Simulation summary

We ran rVV10 on VPt₂S₆ (#164) and found that its density of states within about 0.4 eV of the Fermi energy is 0.370 states/eV per atom, its spin polarization near EF is 70.08 % and its maximum spin magnetic moment on a single atom is 1.223 μB.

When Y₈C₄Bi (#12) is calculated with r2SCAN, the density of states within about 0.4 eV of the Fermi energy is 0.679 states/eV per atom.

We ran r2SCAN on the point defect Ir_Si in hexagonal yttrium disilicide (2.08% Ir doping) and found that its density of states within about 0.4 eV of the Fermi energy is 0.451 states/eV per atom.

When Y₄SnSbSeS (#10) is calculated with r2SCAN, the density of states within about 0.4 eV of the Fermi energy is 0.278 states/eV per atom, the Hill shear modulus is 43.05 GPa, the E_Hill is 106.8 GPa, the mixing energy relative to Y₄SnSbSe₂ and Y₄SnSbS₂ in the P2/m structure is 1.316 meV per atom, the Voigt-Reuss-Hill Poisson ratio ν_VRH is 0.240 and the polycrystalline P-wave velocity is 4.759 km/s.

We ran MS-B86bl on La substituting for Ta (site 2 of 2) in 1T'-TaTe2 (C2/m) (11.1% La) (remark: doubtful: the cells may differ in a second way, such as a distortion that only some of them made, so their differences needn't come from the stated change) and found that its density of states within about 0.4 eV of the Fermi energy is 0.459 states/eV per atom.

When La₂Pd₅PtGa (#8) is calculated with rMS-RPBEl, the density of states within about 0.4 eV of the Fermi energy is 0.358 states/eV per atom.

We ran HSE06 on Nb substituting for Pd in Pd2In3 (P-3m1) (8.33% Nb) and found that its density of states within about 0.4 eV of the Fermi energy is 0.292 states/eV per atom.

When Li₈IrO₆ (#148) is calculated with OFR2, the density of states within about 0.4 eV of the Fermi energy is 0.329 states/eV per atom, the spin polarization near EF is -44.36 % and the maximum spin magnetic moment on a single atom is 0.598 μB.